DFT results

Q: What does DFT-HSE06 give for Cu on Ta's site in B-Ta2O5 in C2/c (remark: less sure for a partly filled d or f shell; the host's gap is unsure; this method missed its lab check)?
A: The (+1/+2) charge transition level above the VBM is 1.16 eV, the (+1/+2) charge transition level below the CBM is 3.60 eV, the (0/+1) charge transition level above the VBM is 1.42 eV, the (0/+1) charge transition level below the CBM is 3.34 eV, the (−2/0) charge transition level above the VBM is 1.71 eV and the (−2/0) charge transition level below the CBM is 3.05 eV.

Task: estimate the r2SCAN with HSE06 band edges result for the Si_{Hf} defect in hafnium oxide in Pca21 (remark: the host's gap may be too narrow; the carriers probably lie mostly on the host's atoms).
Answer: (−1/0) charge transition level above the VBM 4.76 eV and (−1/0) charge transition level below the CBM 1.33 eV